Calculated properties

Calculations on FeNiB [Pnma, no. 62] with r²SCAN yield an electric field gradient V$_{zz}$ at B of 0.32 ×10²¹ V/m², a B quadrupolar asymmetry parameter η$_{Q}$ of 0.72, a magnitude of e²qQ/h at the B site of 0.316 MHz and a highest zero-field quadrupole resonance frequency of the B nuclei of 0.171 MHz. Calculations on IrAgIn$_{4}$ [I4/mcm, no. 140] with r²SCAN yield an electric field gradient V$_{zz}$ at Ag of -11.6 ×10²¹ V/m², an Ag quadrupolar asymmetry parameter η$_{Q}$ of 0.00, an electric field gradient V$_{zz}$ at In of 13.1 ×10²¹ V/m², an In quadrupolar asymmetry parameter η$_{Q}$ of 0.93, a magnitude of e²qQ/h at the In site of 245 MHz and a highest zero-field quadrupole resonance frequency of the In nuclei of 37.7 MHz. With r²SCAN, we obtain for AgTaSe$_{3}$ [Cmcm, no. 63] an electric field gradient V$_{zz}$ at Ag of -14.6 ×10²¹ V/m², an Ag quadrupolar asymmetry parameter η$_{Q}$ of 0.17, an electric field gradient V$_{zz}$ at Ta of -7.53 ×10²¹ V/m², a Ta quadrupolar asymmetry parameter η$_{Q}$ of 0.91, a magnitude of e²qQ/h at the Ta site of 577 MHz and a highest zero-field quadrupole resonance frequency of the Ta nuclei of 113 MHz. Calculations on AgInSeS [I2$_{1}$2$_{1}$2$_{1}$, no. 24] with r2SCAN+rVV10 yield an electric field gradient V$_{zz}$ at Ag of -4.69 ×10²¹ V/m², an Ag quadrupolar asymmetry parameter η$_{Q}$ of 0.01, an electric field gradient V$_{zz}$ at In of 1.25 ×10²¹ V/m², an In quadrupolar asymmetry parameter η$_{Q}$ of 0.33, a magnitude of e²qQ/h at the In site of 23.3 MHz and a highest zero-field quadrupole resonance frequency of the In nuclei of 3.85 MHz. Calculations on HfZr$_{8}$Co$_{2}$ [P$\bar{1}$, no. 2] with r²SCAN yield an electric field gradient V$_{zz}$ at Hf of -14.4 ×10²¹ V/m², a Hf quadrupolar asymmetry parameter η$_{Q}$ of 0.77, a magnitude of e²qQ/h at the Hf site of 1172 MHz, a highest zero-field quadrupole resonance frequency of the Hf nuclei of 235 MHz, an electric field gradient V$_{zz}$ at Co of -4.71 ×10²¹ V/m² and a Co quadrupolar asymmetry parameter η$_{Q}$ of 0.99. Calculations on Hf$_{2}$TiNi$_{4}$Sb$_{4}$ [I$\bar{4}$2m, no. 121] with r²SCAN yield an electric field gradient V$_{zz}$ at Hf of -3.62 ×10²¹ V/m², a Hf quadrupolar asymmetry parameter η$_{Q}$ of 0.00, a magnitude of e²qQ/h at the Hf site of 295 MHz, a highest zero-field quadrupole resonance frequency of the Hf nuclei of 63.1 MHz, an electric field gradient V$_{zz}$ at Ti of -0.43 ×10²¹ V/m² and a Ti quadrupolar asymmetry parameter η$_{Q}$ of 0.00. Calculations on W$_{2}$MoTe$_{2}$Se$_{4}$ [P$\bar{6}$m2, no. 187] with r2SCAN+rVV10 yield an electric field gradient V$_{zz}$ at W of -19.3 ×10²¹ V/m², a W quadrupolar asymmetry parameter η$_{Q}$ of 0.00, an electric field gradient V$_{zz}$ at Mo of -3.42 ×10²¹ V/m², a Mo quadrupolar asymmetry parameter η$_{Q}$ of 0.00, a magnitude of e²qQ/h at the Mo site of 1.82 MHz and a highest zero-field quadrupole resonance frequency of the Mo nuclei of 0.545 MHz. Calculations on copper dithiocyanate [P$\bar{1}$, no. 2] with r2SCAN+rVV10 yield an electric field gradient V$_{zz}$ at N of -2.36 ×10²¹ V/m², a N quadrupolar asymmetry parameter η$_{Q}$ of 0.87, a magnitude of e²qQ/h at the N site of 1.17 MHz, a highest zero-field quadrupole resonance frequency of the N nuclei of 1.13 MHz, an electric field gradient V$_{zz}$ at S of 19.7 ×10²¹ V/m² and a S quadrupolar asymmetry parameter η$_{Q}$ of 0.53. Calculations on La$_{6}$Sb$_{5}$S [C2/m, no. 12] with r2SCAN+rVV10 yield an electric field gradient V$_{zz}$ at S of 0.16 ×10²¹ V/m², a S quadrupolar asymmetry parameter η$_{Q}$ of 0.30, a magnitude of e²qQ/h at the S site of 0.261 MHz and a highest zero-field quadrupole resonance frequency of the S nuclei of 0.133 MHz. Calculations on Hg$_{7}$SnP$_{4}$Br$_{6}$ [P2$_{1}$3, no. 198] with r2SCAN+rVV10 yield an electric field gradient V$_{zz}$ at Sn of -11.0 ×10²¹ V/m² and a Sn quadrupolar asymmetry parameter η$_{Q}$ of 0.00. Calculations on Ca$_{2}$CuZn$_{5}$ [Cmcm, no. 63] with r²SCAN yield an electric field gradient V$_{zz}$ at Cu of 4.63 ×10²¹ V/m², a Cu quadrupolar asymmetry parameter η$_{Q}$ of 0.44, a magnitude of e²qQ/h at the Cu site of 24.6 MHz and a highest zero-field quadrupole resonance frequency of the Cu nuclei of 12.7 MHz. With r2SCAN+rVV10, we obtain for K$_{2}$AcUSe$_{4}$ [P2/m, no. 10] an electric field gradient V$_{zz}$ at Ac of 10.8 ×10²¹ V/m² and an Ac quadrupolar asymmetry parameter η$_{Q}$ of 0.50. With r²SCAN, we obtain for NdMg$_{5}$Ni [Cmcm, no. 63] an electric field gradient V$_{zz}$ at Ni of 3.87 ×10²¹ V/m², a Ni quadrupolar asymmetry parameter η$_{Q}$ of 0.38, a magnitude of e²qQ/h at the Ni site of 15.1 MHz and a highest zero-field quadrupole resonance frequency of the Ni nuclei of 7.75 MHz. Calculations on Zr$_{12}$Al$_{3}$Sb [Pmmm, no. 47] with r²SCAN yield an electric field gradient V$_{zz}$ at Sb of 1.29 ×10²¹ V/m², a Sb quadrupolar asymmetry parameter η$_{Q}$ of 0.25, a magnitude of e²qQ/h at the Sb site of 16.9 MHz and a highest zero-field quadrupole resonance frequency of the Sb nuclei of 5.00 MHz. Calculations on SrNiAuGa2 [P4/nmm] with r²SCAN yield an electric field gradient V$_{zz}$ at Sr of 0.69 ×10²¹ V/m², a Sr quadrupolar asymmetry parameter η$_{Q}$ of 0.00, a magnitude of e²qQ/h at the Sr site of 5.11 MHz, a highest zero-field quadrupole resonance frequency of the Sr nuclei of 0.851 MHz, an electric field gradient V$_{zz}$ at Ni of 1.27 ×10²¹ V/m² and a Ni quadrupolar asymmetry parameter η$_{Q}$ of 0.00. Calculations on CsRbCdGe [Amm2, no. 38] with r²SCAN yield an electric field gradient V$_{zz}$ at Cs of -5.58 ×10²¹ V/m², a Cs quadrupolar asymmetry parameter η$_{Q}$ of 0.03, a magnitude of e²qQ/h at the Cs site of 0.463 MHz, a highest zero-field quadrupole resonance frequency of the Cs nuclei of 0.099 MHz, an electric field gradient V$_{zz}$ at Rb of -2.48 ×10²¹ V/m² and a Rb quadrupolar asymmetry parameter η$_{Q}$ of 0.07.